Crystal & Symmetry & Theory & Cell volume per atom [Å3/atom] \\
\hline
Zr$_3$TiC$_4$ & C2/m & r²SCAN & 12.4 \\